An ordered monolayer of the amine C10H6F17N (R-NH2 → RNH2*, R = 1H,1H,2H,2H-perfluorodecyl) on clean Ti(0001) (surface density 2.25 molecules per nm², 1 in each cell) was studied in BEEF-vdW on rev-vdW-DF2 geometries (remark: not checked against measurements; r2SCAN+rVV10's magnetism here may be an artefact), where its bare-substrate work function equals 4.53 eV.
Within HSE06, antisite boron on the nitrogen sublattice (BN) in BN (boron nitride) (F-43m) (charge +1, spin 1/2, about Cs symmetry, nucleus: B with 3 N at 1.52 to 1.54 Å and 1 B at 1.73 Å, 1.73 Å from the atom with the most spin) (remark: the ground state is unsure; in a test radical the isotropic part was over 25% off the all-electron value) is found to have an isotropic component of the boron-11 hyperfine interaction of 56.3 MHz and a b(¹¹B) (A∥ = a + 2b) of 23.2 MHz.
Within r2SCAN, a substitutional platinum impurity at the aluminum site (PtAl) in wurtzite aluminum nitride (total magnetic moment 1 μB for q = +2 and 2 μB for q = +1) (remark: such barriers missed their lab check, and real ones can be far lower) is found to have a hole capture barrier E_b (classical, CCD, initial charge state q = +1) of 0.04 eV and a non-radiative hole-capture barrier by Marcus theory, starting from charge state +1 of 0.04 eV.
cleavage of Si2Cl6* to 2 SiCl3* on Si-terminated NbSi2(10-12) at 3.3 N(CH3)2 nm⁻² precoverage (A = 1.53 nm²) was studied in harmonic transition-state theory on optB88-vdW//rev-vdW-DF2 (remark: the same calculation in rev-vdW-DF2 missed its lab check on clean surfaces' barriers; an adsorbed state may be short-lived; the surface itself rearranges; the layer rearranges into a higher form than its reference, and a lower one may exist; the search may have missed a lower arrangement of the layer; a lower path, on which other bonds change too, may exist; only an estimate, as no saddle converged; may be too fast, as any rise to the separated fragments isn't counted), where its log10 of the rate constant of the forward reaction in s⁻¹ at 200 °C equals -9.8, its log10 of the rate constant of the forward reaction in s⁻¹ at 300 °C equals -6.2 and its log10 of the rate constant of the forward reaction in s⁻¹ at 400 °C equals -3.6.
Within HSE06, O interstitial near the amorphous HfO2/amorphous Al2O3 interface (in a-Al2O3 0.1 Å from interface 2, nearest neighbours 1 Al + 2 Hf + 1 O when q = 0, 1 Al + 2 Hf when q = -2) (remark: one site in one model; shallow levels aren't counted) is found to have a stable charge state at the VBM of amorphous HfO2 of 0.00 e and a q(E_F = E_CBM), a-HfO2 of -2 e.
Si–O bond cleavage by H2O in the titanium silicate cluster SiF3-OTi(OH)3 in aqueous solution (3 additional explicit water molecules, pure water, associative mechanism) was studied in PBE0-D3(BJ)/SMD//B3LYP-D4 (remark: this method missed its lab check; the vibrations don't confirm a saddle; includes the metal's uptake of water; the metal may hold too few waters; forms with a further bridge, which can be much lower, were left out), where its ΔG(separated reactants → Si-O cleavage TS3) at 25 °C equals 50.7 kJ mol⁻¹.
Within RPBE on r2SCAN geometries, vacancy-assisted silver migration in HfC (hafnium carbide) (Fm-3m) (substitutional on the Hf site, paired with a Hf vacancy, chemical potentials limited by the elemental phases or spontaneous vacancy formation, competing compounds neglected) (remark: the same calculation in r2SCAN missed its lab check; an upper bound; a lower path may be missing; diffusion in real samples may be far faster) is found to have a diffusion activation energy at the equilibrium vacancy concentration under Hf-rich conditions of 10.51 eV and a diffusion activation energy at the equilibrium vacancy concentration under C-rich conditions of 9.39 eV.
SiH4 on Mo3Si(110) with Si termination and an I precoverage of 5.9 per nm² (A = 1.35 nm²) was studied in RPBE//rev-vdW-DF2 (remark: the same calculation in rev-vdW-DF2 missed its lab check on clean surfaces; it binds differently on the clean surface), where its weakening of adsorption relative to the clean surface (positive if weaker) equals 0.91 eV.
Within r2SCAN, Mo2C (Pbcn) (ζ-Fe2N-type structure, axes a < c < b, in shear on (010) along [001], other stresses relaxed) is found to have an ε_⊥ (normal to the slip plane) at shear strain γ = 1.4% of 0.0 %, an ε_⊥ (normal to the slip plane) at shear strain γ = 3.5% of 0.0 %, an ε_⊥ (normal to the slip plane) at shear strain γ = 7% of 0.1 %, an ε_⊥ (normal to the slip plane) at shear strain γ = 10.5% of 0.1 %, an ε_⊥ (normal to the slip plane) at shear strain γ = 14% of 0.1 % and an ε_⊥ (normal to the slip plane) at shear strain γ = 17.5% of 0.1 %.
adsorbed CH3 on IrAl(110) (mixed Al/Ir termination, Al precoverage 9.8 nm⁻²) (A = 1.02 nm²) was studied in RPBE//rev-vdW-DF2 (remark: the same calculation in rev-vdW-DF2 missed its lab check on clean surfaces; the search may have missed a lower arrangement of the layer), where its surface binding energy of the adsorbate, E_b (negative if bound) equals -2.52 eV and its weakening of adsorption relative to the clean surface (positive if weaker) equals -0.94 eV.
a free-standing (-111) film of 6 cation layers cut from monoclinic (P21/c) HfO2 (with 2 H2O taken up on each face, doped with 2 N for O and 1 O vacancy per 44 Å² cell, dopants in the outermost cation layer) was studied in LDA on r2SCAN+rVV10 geometries (remark: not checked against measurements; sensitive to the arrangement of H), where its vacuum-level offset of the doped film minus that of the undoped film (dopant-side face relative to the opposite face) equals -0.79 eV.
An ordered monolayer of the aminosilane C16H37NSi (O-H* + R-SiMe2(NMe2) → O-SiMe2R* + HNMe2, R = dodecyl) on Si(111), with one OH on each top Si atom (2.23 molecules per nm², 2 per cell) was studied in rev-vdW-DF2 (remark: this kind of calculation missed its lab check), where its molecular layer thickness, taken as the vertical distance from the uncoated surface's top atom to the layer's top atom, H not counted equals 8.9 angstrom.
Within r2SCAN+rVV10, the reaction B-O + HCl → B-Cl + H-O of one molecule with one B-O bond in borosilicate glass with a 4:15 molar ratio of boron to silicon (model composition Si30B8O72) (one site chosen for a low-lying TS, bond length 1.37 Å, attacked B neighbors: 3 O, leaving O neighbors: 1 B + 1 Si, B–O–Si angle: 130°) (remark: this method missed its lab check on reaction energies; the glass is a bond-switching model; the attacked bond doesn't fully break) is found to have a Gibbs energy of reaction Δ_rG (25 °C, all partial pressures 1 bar) of 0.64 eV, a Gibbs energy of reaction Δ_rG (400 °C, all partial pressures 1 bar) of 1.19 eV and a Gibbs energy of reaction Δ_rG (900 °C, all partial pressures 1 bar) of 1.88 eV.
Within HSE06, the nitrogen vacancy with an added chlorine atom near the interface of SiO2 deposited on GaN(1-100) (depth in GaN = 0.5 Å, relative to interface 1) (remark: one site in one model; includes a wider rearrangement of the stack; its depth differs with its charge; this method missed its lab check) is found to have an E_t − E_v (+2/0), GaN of 2.34 eV.
Within PBEsol on r2SCAN geometries, a substitutional beryllium impurity at the hafnium site (BeHf) in HfN (hafnium nitride) (Fm-3m) (remark: not checked against measurements) is found to have a Be impurity formation energy, referenced to bulk Be and bulk Hf of 2.69 eV.
P21/c-phase Hf0.5Zr0.5O2 with 3.12% of the cation sites taken by Y and 1.56% of the anion sites taken by F (relaxed lattice parameters and positions (zero stress), one Zr16Hf15YO63F SQS, no configurational averaging) was studied in LDA, where its one third of the trace of the static dielectric tensor at fixed strain equals 18.3, its smallest eigenvalue of the static ε_r tensor at zero strain change equals 15.0, its intermediate principal static κ at fixed strain equals 19.0 and its ε_max^S (static, largest principal value) equals 20.8.
The reaction In-O + H2 → In-H + H-O of one molecule with one In-O bond in amorphous phase of InGaZnO4 (one reaction site selected for a low transition state, bond length 2.2 Å, 5 O on the attacked In, 2 Zn and 2 In on the leaving O, angles to that bond at O of 103°, 104° and 105°) was studied in r2SCAN on r2SCAN+rVV10 geometries (remark: barely checked against measurements; a learned potential made the glass; other bonds change too; probably about 0.2 eV too low, to judge by coupled cluster on molecules; the search is unsure in glasses with a metal; reducing the cations instead may be far more favourable; next to no barrier is left with zero-point energy), where its E_a (from the molecule's lowest state next to the bond) equals 0.04 eV.
Within r2SCAN ΔSCF on r2SCAN+rVV10 geometries, an O atom (in CO; bonded to C; one of 2 alike) of the adsorbed product of the step W(CO)5* → W(CO)4* + CO* (earlier: W(CO)6 dissociates at its bond to CO) on clean Cu(111) (coverage = 1.14/nm2) (remark: its lab check passed, but had no case like this; the product may have lower forms) is found to have an O 1s core-level binding energy (CLBE, Fermi-level reference, aligned to one measured peak) of 531.35 eV.
Within LAK ΔSCF on r2SCAN geometries, an O atom (neighbours Ga at 1.81 Å (which has 4 O), Zn at 2.00 Å (4 O), In at 2.11 Å (5 O)) in amorphous In-Ga-Zn oxide (In:Ga:Zn = 2:1:2) (defect-free, quenched sample 6) (remark: not checked against measurements; a learned potential made the glass) is found to have an O 1s binding energy relative to the average for oxygen in the defect-free film of -0.17 eV.
an interstitial Ir in p-OSG (SiCOH), CH3/Si = 2/3 (charge state q = -1, lowest-energy site per supercell, averaged over supercells) was studied in r2SCAN (remark: this method missed its lab check; the glass is a bond-switching model), where its distance between Ir and the closest atom equals 1.64 angstrom.
Within r2SCAN, an O atom (bonded to 2 In and 2 Zn; 3.99 Å from the defect) at interstitial H (charge -1; as a hydroxyl; nearest metals Zn at 2.4 Å, Zn at 2.6 Å, In at 2.7 Å, In at 2.8 Å and In at 2.8 Å) in amorphous oxide of In and Zn in the atomic ratio 2:1 (remark: such values missed their lab check; a learned potential made the glass; it may ionize in a larger cell; metals trap two of the electrons, and in HSE06 such forms are almost never as stable as charge +1; the sign means little, as η is near 1) is found to have a ¹⁷O NMR quadrupolar coupling parameter C_Q of -2.21 MHz and an EFG asymmetry parameter η of 0.99.
An O atom (of a hydroxyl; neighbours In at 2.09 Å (which has 5 O), In at 2.16 Å (6 O); H at 0.986 Å; 0.99 Å from the defect) at interstitial H (charge +1; as a hydroxyl; nearest metals Ga at 2.4 Å, In at 2.5 Å, In at 2.5 Å, Zn at 2.7 Å and Ga at 2.9 Å) in In-Ga-Zn oxide (amorphous, 1:3:2 metal atomic ratio) (broadening of 1 eV, energy axis shifted so the ZnO peak matches experiment) was studied in LAK with a full core hole on r2SCAN geometries (remark: such values missed their lab check; a learned potential made the glass), where its rising-edge energy at 0.25 Mb in the O K-edge absorption spectrum equals 532.84 eV, its absorption-weighted mean photon energy ⟨E⟩ at the O K edge from 528 to 548 eV equals 539.36 eV, its O K-edge NEXAFS peak position (1st of 4) equals 533.9 eV, its energy of the 2nd of 4 maxima in the oxygen K-edge X-ray absorption spectrum equals 537.8 eV, its photon energy at the 3rd of 4 O K-edge absorption maxima equals 539.8 eV and its O K-edge NEXAFS peak position (4th of 4) equals 545.5 eV.
Within RPBE, ZnSe (zinc selenide) (F-43m) (stretched along [110], otherwise unconstrained) is found to have a true stress in tension at 1% strain of 0.69 GPa, a true stress in tension at 2.5% strain of 1.65 GPa, a true stress in tension at 5% strain of 3.12 GPa, a true stress in tension at 7.5% strain of 4.36 GPa, a true stress in tension at 10% strain of 5.42 GPa and a true stress in tension at 12.5% strain of 6.24 GPa.
A vacancy of Si next to interstitial O in 4H-SiC (P63mc) (on the hexagonal site of Si, net spin 1 μB at charge +1 and 0 μB at charge 0) was studied in r2SCAN (remark: the same atoms are lower as another defect; the spin is unsure; may be a broken-symmetry spin state; the carrier changes its orbital on the way; such barriers missed their lab check, and real ones can be far lower), where its hole capture barrier E_b (classical, CCD, initial charge state q = 0) equals 0.00 eV.
An O atom (bonded to 2 Ga and 2 Zn; to 1 Ga and 2 Zn without the defect; 3.17 Å from the defect) at an O vacancy (charge 0; the missing O was bonded to 1 Ga and 3 Zn; nearest metals Ga at 1.4 Å, Zn at 2.0 Å, Zn at 2.4 Å, Zn at 2.5 Å and Ga at 3.4 Å) in amorphous Ga-Zn oxide (Ga:Zn = 1:2) was studied in HSE06 on r2SCAN geometries (remark: such values missed their lab check; a learned potential made the glass; includes a lasting rearrangement of the glass), where its ¹⁷O NMR quadrupolar coupling parameter C_Q equals 3.53 MHz.
Within binary-encounter-Bethe (BEB) theory on G0W0 levels//ωB97X-D3(BJ), gaseous YCp3 (name: tris(cyclopentadienyl)yttrium) (remark: not checked against measurements) is found to have a total electron-impact ionization cross section at 50 eV of 40.3 Å², a total electron-impact ionization cross section at 70 eV of 41.9 Å², a total electron-impact ionization cross section at 100 eV of 40.3 Å², a total electron-impact ionization cross section at 200 eV of 31.4 Å², a total electron-impact ionization cross section at 500 eV of 18.2 Å² and a total electron-impact ionization cross section at 1000 eV of 11.0 Å².
[CH3][N]1[SiH]2[N]([CH3])[C]12[CH3] adsorbed on Ni/Si-terminated NiSi(010) (axes b < a < c) was studied in detailed balance with unit sticking on rev-vdW-DF2 (remark: this method missed its lab check on binding energies; a pose with a barely broken bond is lower; some starts fell apart, so it may be short-lived), where its common logarithm of the desorption rate coefficient k_des in s⁻¹ at 200 °C equals -12.7, its common logarithm of the desorption rate coefficient k_des in s⁻¹ at 300 °C equals -6.7 and its common logarithm of the desorption rate coefficient k_des in s⁻¹ at 400 °C equals -2.6.
Within PBEsol on HSE06 geometries, a substitutional vanadium impurity at the titanium site in rutile titanium dioxide (charge 0, spin 1/2, about C2v symmetry, nucleus: V with 6 O at 1.73 to 2.16 Å, part of the defect and with the most spin) (remark: not checked against measurements; its structure isn't quite that of the measured centre) is found to have an eQV_zz/h (⁵¹V) of -5.10 MHz.
Within harmonic transition-state theory on RPBE//rev-vdW-DF2, the reaction SiF* + H* → HF* + Si* on Si-terminated ZrSi2(021) (axes c < a < b) is found to have a log10 of the forward rate constant in s⁻¹ at 200 °C, per site at unit coverages of -11.3, a log10 of the forward rate constant in s⁻¹ at 300 °C, per site at unit coverages of -7.0, a log10 of the forward rate constant in s⁻¹ at 400 °C, per site at unit coverages of -4.0 and a 300 °C reverse rate constant per site at unit coverages, log10(k/s⁻¹) of 7.1.
Within r2SCAN ΔSCF on r2SCAN+rVV10 geometries, a C atom (in a molecule with no bond to the surface; bonded to 3 H and C; one of 4 alike) of intact adsorbed Hf(NEtMe)4 on β-Si3N4(0001) with 6.0 NH2 and 6.0 NH per nm² (coverage 0.67 per nm²) (remark: its lab check passed, but had no case like this) is found to have a C 1s BE (vs. E_vac of the adsorbate-free surface, one-point calibration to experiment) of 289.62 eV.
Within r2SCAN+rVV10, the reaction Ti(NMe2)4 → Ti(NMe2)3* + NMe2* (dissociative adsorption) on bare Re(0001) (1.05 nm² cell) is found to have a ΔZPE‡ (transition state minus adsorbed state) of -0.03 eV, a ZPE correction to the transition state energy, referenced to the separated reactants of -0.03 eV, a zero-point vibrational contribution to ΔE_ads in the pre-reaction state of 0.00 eV and a change in the product's energy relative to the separated reactants on including ZPE of 0.00 eV.
Within transition-state theory on HSE06-D3(BJ)//r2SCAN+rVV10, the etch step (*Si)GeF3 + HF(g) + H2O(g) → *SiH + GeF4(g) + H2O(g) (HF breaking the last Ge-Si back bond, with H2O as the proton's relay; once the site has reacted with 2 HF) on Si0.5Ge0.5(100)-(2×1):H (one H per dimer atom) (Ge center with bond distances of 1.73, 1.75 and 1.75 Å to F and 2.39 Å to Si before reaction, 2.39 Å bond cleaved, 1.22 nm² simulation cell) (remark: r2SCAN+rVV10 missed its lab check on barriers; a lower path may exist; one random arrangement of the alloy) is found to have a log10 of the forward rate constant (s⁻¹) at 25 °C, starting from the adsorbed reactant of -30.1, a log10 of the forward rate constant (s⁻¹) at 250 °C, starting from the adsorbed reactant of -12.6 and a log10 of the forward rate constant (s⁻¹) at 600 °C, starting from the adsorbed reactant of -3.3.